ZnGeO2 (space group #8), lattice fixed to that of SnGeO2 | DFT (LDA) | computed energy band gap: 0.25 eV
Sn3Ge3N8 (space group Pm) | HSE06@PBE | computed energy band gap: 2.05 eV